fluorite-type SrCl2 in Fm-3m | evGW0@r²SCAN | computed bandgap energy 8.21 eV [expt.: band gap = 7.5 eV]
Ga3AlPSb3 in R3m, +0.5% biaxial strain in the (0001) plane | HSE06 | computed bandgap energy 0.00 eV
Rh2Nb in P63/mmc, keeping the NbCo2 lattice | r2SCAN | computed bandgap energy 0.00 eV
C2H8ClNOSi in P-1 | HSE06+D3(BJ) | computed bandgap energy 6.76 eV